First-principles data

amorphous InGaZnO4 (cooled at 270 K/ps), Zn atom (neighbours O at 1.88, 1.95 and 1.97 Å; nearest metal Ga at 2.98 Å; 1.95 Å from the defect) at an O vacancy (charge +1; the missing O was bonded to 2 In and 1 Zn; nearest metals Zn at 1.9 Å, In at 2.2 Å, In at 2.5 Å, Zn at 2.8 Å and Zn at 3.1 Å) by HSE06 on r2SCAN geometries (remark: not checked against measurements; a learned potential made the glass; the isotropic part lacks core polarization; this form is never the stable one in HSE06) -> ⁶⁷Zn isotropic hyperfine parameter A_iso 121 MHz, ⁶⁷Zn hyperfine coupling Axx (smallest-magnitude principal value) 115 MHz, principal ⁶⁷Zn hyperfine coupling constant of intermediate magnitude 115 MHz, largest-magnitude ⁶⁷Zn A-tensor principal component 134 MHz
amorphous Ga-Zn oxide (Ga:Zn = 1:5), Zn atom (neighbours O at 1.93, 1.95, 1.97 and 2.07 Å; nearest metal Zn at 2.77 Å; 2.82 Å from the defect) at an O vacancy (charge +1; the missing O was bonded to 1 Ga and 2 Zn; nearest metals Zn at 1.7 Å, Zn at 1.8 Å, Ga at 2.5 Å, Zn at 2.7 Å and Zn at 2.8 Å) by HSE06 on r2SCAN geometries (remark: not checked against measurements; a learned potential made the glass; the isotropic part lacks core polarization; this form is never the stable one in HSE06) -> ⁶⁷Zn isotropic hyperfine parameter A_iso -12.3 MHz, ⁶⁷Zn hyperfine coupling Axx (smallest-magnitude principal value) -10.2 MHz, principal ⁶⁷Zn hyperfine coupling constant of intermediate magnitude -12.5 MHz, largest-magnitude ⁶⁷Zn A-tensor principal component -14.4 MHz